crystal & space group & case & theory & remark & result \\
\hline
sapphire (aluminium oxide) & - & N$_\text{O}$ center, charge +5, N relaxed off the site, like an interstitial beside a vacancy, no free-carrier scattering, 1e20 defects/cm³, averaged over directions & HSE06 (partly with r²SCAN force constants) + T-matrix and Boltzmann transport & the same calculation in r2SCAN missed its lab check on dopants that give free carriers; the defect's scattering is probably a little low & reduction of the lattice thermal conductivity at 300 K 35 %; added thermal resistivity at 300 K 14 m K/kW \\
AlMe3 on Br-terminated Si(100)-(2×1) with one Br per dimer atom & - & coverage 0.85 per nm², intact & RPBE-D3//r²SCAN+rVV10 & not checked against measurements; counts from the monomer, though the vapour can be largely dimers; at best metastable, as a reacted form is lower in r2SCAN+rVV10 & adsorption energy (negative if bound) -0.38 eV \\
amorphous multicomponent oxide with In, Ga and Zn cations in a mole ratio of 1:3:2 & - & O atom (bonded to 1 Ga and 2 Zn; 1.89 Å from the defect) at interstitial H (charge +1; as a hydroxyl; nearest metals Zn at 2.5 Å, In at 2.7 Å, Zn at 2.8 Å, Ga at 3.0 Å and Zn at 3.0 Å) & HSE06 on r²SCAN geometries & such values missed their lab check; a learned potential made the glass; the sign means little, as η is near 1 & quadrupole coupling C_Q of ¹⁷O -3.70 MHz \\
distorted cubic TaN(100), bare, with adsorbed SiH$_{3}$ & - & coverage 0.65 per nm², intact & RPBE & the thin slab distorts; the surface is metastable, as it has a lower form; at best metastable, as a reacted form is lower in r2SCAN+rVV10 & shortest bond from adsorbate Si to surface Ta 2.63 Å \\
aqueous [IrCl4(H2O)2]⁻ & - & octahedral, singlet & B3LYP-D4/C-PCM with 12 explicit outer waters & - & mean bond length from Ir to Cl 2.390 Å; mean bond length from Ir to water 2.107 Å; number of hydrogen bonds donated to the outer waters 4; number of hydrogen bonds accepted from the outer waters 8 \\
thermal ALD of Mo3Si on Si-terminated Mo3Si(110) from MoH2Cp2, then SiH3Cl & - & doses: 10 Pa for 2 s then 100 Pa for 10 s, with 5 s purges & a mean-field microkinetic model on RPBE//rev-vdW-DF2 (worse than guessing on published processes) & this model missed its lab check; growth from the precursor alone may be false; the model has no sink for the precursor's carbon, so any that stays limits growth; no growth of Mo3Si, with solid SiC favoured; that may be false, as this functional puts deposition too far uphill & net Mo growth per cycle (300 °C) 0.00 atoms/nm²; net Si growth per cycle (300 °C) 0.00 atoms/nm²; net Mo growth per cycle (400 °C) 0.00 atoms/nm²; net Si growth per cycle (400 °C) 0.00 atoms/nm² \\
Ge(110), with one H on each top Ge atom & - & etch step (*Ge)(*GeH)2GeF + HF(g) → (*Ge)(*GeH)GeF2 + *GeH2 (HF breaking the Ge-Ge chain bond), 1.36 nm² cell & rev-vdW-DF2//r²SCAN+rVV10 & r2SCAN+rVV10 missed its lab check on barriers & activation barrier (from the adsorbed state) 1.93 eV; transition-state energy (relative to the separated reactants) 1.51 eV; reverse barrier 1.03 eV \\
the gas-phase dissociation MgH(NEtMe)⁺ → Mg(NEtMe)⁺ (rearranged) + H & - & - & ωB97M-V//ωB97X-D3(BJ) & not checked against measurements & dissociation energy at 0 K 2.47 eV \\
BN (boron nitride) & F$\bar{4}$3m & P$_\text{i}$ center, charge +3, no free-carrier scattering, 1e20 defects/cm³ & HSE06 (partly with r²SCAN force constants) + T-matrix and Boltzmann transport & the same calculation in r2SCAN missed its lab check on dopants that give free carriers; the defect's scattering is probably a little low; from a small supercell, whose images affect the defect strongly & mean phonon-defect scattering rate from the force-constant change alone (3 THz) 0.58 ns⁻¹; mean phonon-defect scattering rate from the force-constant change alone (4 THz) 2.0 ns⁻¹; mean phonon-defect scattering rate from the force-constant change alone (6 THz) 14 ns⁻¹; mean phonon-defect scattering rate from the force-constant change alone (8 THz) 69 ns⁻¹; mean phonon-defect scattering rate from the force-constant change alone (12 THz) 220 ns⁻¹; mean phonon-defect scattering rate from the force-constant change alone (16 THz) 160 ns⁻¹ \\
amorphous multicomponent oxide with In, Ga and Zn cations in a mole ratio of 5:1:3 & - & In atom (with a share of the trapped electrons; neighbours O at 2.10, 2.37 and 2.41 Å; nearest metal In at 3.01 Å; 1.69 Å from the defect) at an O vacancy (charge 0; the missing O was bonded to 3 In and 1 Zn; nearest metals In at 1.7 Å, In at 1.9 Å, Zn at 2.2 Å, In at 2.7 Å and In at 3.5 Å) & r²SCAN ΔSCF & not checked against measurements; a learned potential made the glass & core-level In 3d binding-energy shift (relative to its element's mean in the defect-free film) -0.04 eV \\
first transition state in the aqueous cleavage of the Si-O bond of Si(NH2)(OH)2-OSiH3 (a cluster model of silicon oxynitride) by HF with H3O⁺ & - & 3 further explicit waters, etchant at 1 mol/L, its parts already together, associative path; at this point: Si-F forms & B3LYP-D4/C-PCM & - & Si-O distance (bond to the leaving group) 1.607 Å; magnitude of the imaginary frequency 120 cm-1; Si-F distance (forming bond) 2.480 Å; angle between the forming bond and the bond to the leaving group 81 degrees \\
interstitial O in non-crystalline Ga-Zn oxide of metal ratio Ga:Zn = 1:2 & - & at a site where it rests at charge 0 as a peroxide ion, with O bonded to Ga at 1.89 Å, Zn at 1.98 Å, and O bonded to Zn at 1.96 Å, Zn at 1.98 Å & HSE06 (relaxed in HSE06) & a learned potential made the glass; not checked against measurements, and a related check on crystals missed; one site in one model & effective correlation energy U -0.29 eV \\
MoOCl$_{3}$* → MoOCl$_{2}$* + Cl* on the Mo/N-terminated β-Mo$_{2}$N(001) surface & - & - & rev-vdW-DF2 & it probably has a faster way to split & Mo-Cl distance in the transition state (breaking bond) 3.16 Å; magnitude of the transition state's imaginary frequency (rigid slab) 107 cm-1; net Bader charge on the adsorbate in the transition state -1.50 e; zero-point correction to the forward barrier -0.02 eV \\
thermal ALD of CuAl2 on Al-terminated θ-CuAl2(001) from [CuI]3, then Al(CH3CH(CH2)CH3)3 & - & doses: 10 Pa for 2 s then 100 Pa for 10 s, with 5 s purges & a mean-field microkinetic model on r²SCAN+rVV10//rev-vdW-DF2 (worse than guessing on published processes) & this model missed its lab check; growth from the precursor alone may be false; saturation is unsure, as dense layers rebuild the surface; unlimited, CVD-like growth from an endless supply of gas, off the film's composition, with solid C favoured; the amount may depend on the film's assumed reach; the co-reactant alone keeps depositing its own metal & net Al growth per cycle (300 °C) 870000 atoms/nm²; net Cu growth per cycle (300 °C) 69 atoms/nm² \\
wurtzite ZnO with 4.17% Li and 4.17% Y on the cation sublattice & - & stress-free, one quasi-random Zn44Li2Y2O48 cell, single domain & hybrid DFT (HSE06) & not checked against measurements & elastic constant C11 197 GPa; elastic constant C12 112 GPa; elastic constant C13 100 GPa; elastic constant C33 187 GPa; elastic constant C44 41 GPa \\
gaseous ZrCp2Cl2⁻ & - & doublet, anion of: dichlorobis(cyclopentadienyl)zirconium & ωB97X-D3(BJ) & - & Hirshfeld charge on the Zr atom 0.36 e; Hirshfeld charge on each cyclopentadienyl ligand -0.29 e; Hirshfeld charge on each Cl atom -0.39 e; Hirshfeld spin population on the Zr atom 0.63; lowest Hirshfeld spin population on one cyclopentadienyl ligand 0.13; highest Hirshfeld spin population on one cyclopentadienyl ligand 0.14 \\
a-InGaZnO$_{4}$ & - & O atom (bonded to 2 In and 2 Ga at 2.04 to 2.20 Å), defect-free, quenched sample 6 & r²SCAN with semicore states & such values missed their lab check; a learned potential made the glass & quadrupole coupling C_Q of ¹⁷O 2.67 MHz \\
CH$_{2}$CHCCH* on Ru(10$\bar{1}$1) & - & - & rev-vdW-DF2 & - & zero-point energy change on adsorption -0.03 eV; net Bader charge on the adsorbate -0.78 e; work function change on adsorption (one adsorbate per 0.93 nm²) -0.57 eV; highest harmonic wavenumber of the adsorbate 3004 cm-1 \\
CaMgSi$_{2}$O$_{6}$ (amorphous) & - & reaction Ca-O + H2O → Ca-OH + H-O of one molecule with one Ca-O bond, at one 2.27 Å bond picked as typical, with the attacked Ca bonded to 6 O, and the leaving O to 1 Si and 2 Ca at angles of 117° and 135° to the bond & PBE0-D3(BJ) on r²SCAN+rVV10 geometries & barely checked against measurements; a learned potential made the glass; other bonds change too; probably about 0.2 eV too low, to judge by coupled cluster on molecules; the search is unsure in glasses with a metal; includes the molecule's move from another atom, where it may react more easily; the attacked bond doesn't fully break & activation barrier (from the molecule's lowest state beside the bond) 1.94 eV \\
ionizing collision of an electron with a free IrOI molecule producing IrO + I⁺ + 2e & - & - & ωB97M-V//ωB97X-D3(BJ) & not checked against measurements; includes a large, rough spin-orbit shift; a ground state's spin is unsure; spin-contaminated & thermochemical threshold energy at 0 K 12.95 eV \\
interstitial H near the interface of Si2N2O on Si(001) & - & 4.5 Å into the amorphous Si2N2O from interface 2, bonded to 1 N at charge +1, bonded to 2 Si at charge -1 & DFT (r2SCAN) & one site in one model; shallow levels aren't counted; its depth differs with its charge & stable charge across the gap of Si 1 e \\
amorphous multicomponent oxide with In, Ga and Zn cations in a mole ratio of 2:1:1 & - & O atom (bonded to 3 In; 3.68 Å from the defect) at an O vacancy holding two H (charge +2; as one H on metal and a hydroxyl; the missing O was bonded to 3 In and 1 Zn; nearest metals Zn at 1.8 Å, In at 2.1 Å, In at 2.4 Å, In at 2.4 Å and Ga at 3.8 Å) & DFT (r2SCAN) & such values missed their lab check; a learned potential made the glass & quadrupole coupling C_Q of ¹⁷O 3.35 MHz; field-gradient asymmetry η 0.63 \\
half-monolayer (2×1) phase of O in triply coordinated sites on Mo(110) & - & surface Mo atom (bonded to O and 10 Mo, and to N of the adsorbate; 1.1 Å below the adsorbate-free surface's top heavy atom) beside intact adsorbed pyridine, coverage 0.89 per nm² & r²SCAN on r²SCAN+rVV10 geometries & - & Bader charge of Mo (ground state) 0.46 e; Bader charge of Mo (with the core hole, counting its charge) 0.02 e \\
non-crystalline HfO$_{2}$ with 6.7 surface OH groups per square nanometer & - & reaction [C5H7O2]* + HfCp(NMe2)3 → NMe2* + [C5H7O2]Hf(C5H5)(NMe2)2* (HfCp(NMe2)3 = (cyclopentadienyl)tris(dimethylamido)hafnium) at a full inhibitor layer of acetylacetone (enol) (bound by Hacac + OH* → C5H7O2* + H2O; 3.3 per nm²), 1.19 nm² cell, gas at 10 Pa & transition-state theory on ωB97M-V//r²SCAN+rVV10 & not checked against measurements; a higher saddle may lie on the way; from a constrained structure, not a true saddle; one patch of a glass that a learned potential made; with estimated vibrations & Arrhenius activation energy of the reaction from the adsorbed state (250 °C) 2.08 eV; log10 of the rate constant of the reaction from the adsorbed state in s⁻¹ (250 °C) -11.9; log10 of the reverse rate constant in s⁻¹ (250 °C) 3.4; log10 of the forward rate per site in s⁻¹, ignoring the reverse reaction (250 °C) -19.6 \\